First-principles data

Q: What does r2SCAN+rVV10 give for tetragonal Ba$_2$OTe(001) deposited on trigonal La$_2$O$_3$(0001)?
A: The ideal work of separation is 0.49 J m⁻², the smallest cross-interface atomic separation is 2.66 Å and the interface dipole is -0.58 eV.

Q: What does r2SCAN+rVV10 give for tetragonal InGaSb$_2$(112) [zincblende (110)] deposited on tetragonal CdSnAs$_2$(110), lattice match 2?
A: The work of separation W$_{sep}$ is 1.26 J m⁻², the min. cross-interface atomic distance is 2.44 Å and the interface dipole is -0.15 eV.